Simulation summary

Compound & Space group & System & Functional & Remark & Fault-induced potential step ΔV (electron potential energy), crossing towards the cation face [eV] \\
\hline
GaP & F4̄3m & (111) extrinsic stacking fault & HSE06 on r²SCAN geometries & - & 0.000 \\
SiC & P6₃mc & single Shockley stacking fault (1SSF) (4,2) on the (0001) plane, 6H polytype, Zhdanov numbers counted towards the Si face & LDA on r²SCAN geometries & - & 0.000 \\
BN & F-43m & twin lamella three spacings thick on (111), both faces together & HSE06 on r²SCAN geometries & - & 0.089 \\
GaAs & P6₃mc & (0001) I2 intrinsic stacking fault & HSE06 on r²SCAN geometries & - & -0.004 \\
ZnO & P6₃mc & (0001) I2 intrinsic stacking fault, under 3% compressive strain along the plane's normal, counting the work against that constant stress & HSE06 on r²SCAN geometries & - & -0.264 \\
InSb & F4̄3m & (111) coherent twin boundary, a rotation twin & HSE06 on r²SCAN geometries & the cell has little or no gap & 0.001 \\
CdS & F4̄3m & intrinsic stacking fault (ISF) on (111) & HSE06 on r²SCAN geometries & - & 0.079 \\
AlAs & F4̄3m & (111) coherent twin boundary, a rotation twin & HSE06 on r²SCAN geometries & - & 0.026 \\
GaN & P6₃mc & (0001) intrinsic stacking fault with ...ABABCBCB... stacking, under 2% compressive biaxial strain in the plane & HSE06 on r²SCAN geometries & - & -0.072 \\
CdTe & F4̄3m & (111) extrinsic stacking fault & PBEsol on r²SCAN geometries & - & 0.009 \\
CdSe & P6₃mc & I3 stacking fault, also called T2, on the (0001) plane & HSE06 on r²SCAN geometries & - & -0.056 \\
AlN & P6₃mc & (0001) intrinsic stacking fault with ...ABABCBCB... stacking, under 2% compressive biaxial strain in the plane & PBEsol on r²SCAN geometries & - & -0.220 \\
InP & P6₃mc & (0001) intrinsic stacking fault with ...ABABCBCB... stacking & PBEsol on r²SCAN geometries & - & -0.012 \\
ZnS & F-43m & intrinsic stacking fault on (111), under 3% tensile strain along the plane's normal, counting the work against that constant stress & HSE06 on r²SCAN geometries & - & 0.024 \\
ZnSe & F-43m & coherent twin boundary on (111), a rotation twin, under 2% compressive biaxial strain in the plane & PBEsol on r²SCAN geometries & - & -0.003 \\
BeSe & F4̄3m & four-layer hexagonal inclusion on (111), both faces together & LDA on r²SCAN geometries & - & -0.045 \\
BeO & P6₃mc & I3 stacking fault, also called T2, on the (0001) plane & PBEsol on r²SCAN geometries & - & -0.266 \\
BAs & F-43m & intrinsic stacking fault on (111), under 3% compressive strain along the plane's normal, counting the work against that constant stress & HSE06 on r²SCAN geometries & - & -0.090 \\
AlSb & F4̄3m & intrinsic stacking fault (ISF) on (111), under 2% compressive biaxial strain in the plane & LDA on r²SCAN geometries & - & 0.000 \\
InAs & P6₃mc & I3 stacking fault, also called T2, on the (0001) plane & PBEsol on r²SCAN geometries & - & -0.016 \\
ZnTe & F4̄3m & intrinsic stacking fault (ISF) on (111), under 2% compressive biaxial strain in the plane & HSE06 on r²SCAN geometries & - & -0.020 \\